Calculated properties

Formula, Space group, Case, Method, Result
monoclinic HfO2, P21/c, Al on Hf's site next to Sr on Hf's site, DFT-r2SCAN, E_bind (isolated defects minus complex) for (Al_Hf-Sr_Hf) (q = -3) formed from Al_Hf (q = -1) + Sr_Hf (q = -2) 0.21 eV
baddeleyite (O2Zr), -, La_Zr–Mg_Zr center, DFT-r2SCAN, E_bind (isolated defects minus complex) for (La_Zr-Mg_Zr) (q = -3) formed from La_Zr (q = -1) + Mg_Zr (q = -2) -0.09 eV
alpha-quartz O2Si, P3221, F_O–V_O center, DFT-HSE06, E_bind (isolated defects minus complex) for (F_O-V_O) (q = +1) formed from F_O (q = +1) + V_O (q = 0) 0.23 eV; E_bind (isolated defects minus complex) for (F_O-V_O) (q = -1) formed from F_O (q = -1) + V_O (q = 0) 0.21 eV